First-principles data

1. Cd₂AlNO₂ in No. 36: r2SCAN+D3(BJ) volume per atom 13.7 Å3/atom